First-principles data

formula & space group & case & theory & remark & result \\
\hline
Sc2HfRh2 & P-3m1 & - & MACE-MPA-0 (machine-learned potential) & - & E$_{f}$ -0.8 eV/atom \\
digold sulfide & Pn$\bar{3}$m, cubic & at 2 GPa & GW (G0W0@PBEsol) & - & calculated band gap 2.7 eV \\
VClBr$_{3}$ & Pmn2$_{1}$, orthorhombic & at 2 GPa & sX-LDA & - & maximum spin magnetic moment on a single atom 1.353 Bohr magnetons \\
L21 MnCo$_{2}$Ge & - & at 10 GPa & PBEsol & without LO-TO splitting & maximum zone-center phonon frequency (no LO-TO splitting) 299 cm^-1 \\
Ti$_{3}$N & R$\bar{3}$c, rhombohedral & - & HSE06 & - & elastic stiffness constant C$_{33}$ 326.2 GPa; elastic stiffness constant C$_{44}$ 95.41 GPa; Poisson's ratio (Hill) 0.269; longitudinal wave velocity of the polycrystalline aggregate 7.976 km s⁻¹; v$_{t}$ (polycrystal) 4.484 km s⁻¹; θ$_{D}$ from the mean sound velocity 622.9 K \\
Mg3Y6Al2In & Immm & - & MS0 & - & cell volume per atom 25 Å3/atom \\
LaGa$_{2}$Al$_{4}$ & Cmmm, orthorhombic & - & r2SCAN & - & E$_{f}$ -0.3 eV/atom \\
Zr6Zn2AlIn3 & I4mm & - & PET-OMAD-S (machine-learned potential) & - & VRH shear modulus G 46.23 GPa; isotropic Young's modulus in the Voigt–Reuss–Hill (VRH) scheme 120.3 GPa; elastic stiffness constant C$_{11}$ 145.0 GPa; elastic stiffness constant C$_{12}$ 65.94 GPa; elastic stiffness constant C$_{13}$ 87.20 GPa; elastic stiffness constant C$_{33}$ 141.1 GPa \\
SiHF3 & Cmc21 & at 1.5 GPa & r2SCAN+D3(BJ) & - & cell volume per atom 12 Å3/atom \\
Ge$_{5}$C$_{3}$ & I$\bar{4}$2m, tetragonal & - & PET-OMat-S+D3(BJ) (machine-learned potential) & - & bulk elastic modulus 136 GPa \\
AuCu$_{5}$ & P$\bar{6}$2m, hexagonal & - & HISS & - & calculated band gap 0.0 eV \\
CdSnGe2P4 & I-4 & - & PET-OMat-S (machine-learned potential) & - & elastic stiffness constant C$_{11}$ 80.30 GPa; elastic stiffness constant C$_{12}$ 49.92 GPa; elastic stiffness constant C$_{13}$ 41.56 GPa; elastic stiffness constant C$_{33}$ 36.26 GPa; elastic stiffness constant C$_{44}$ 6.62 GPa \\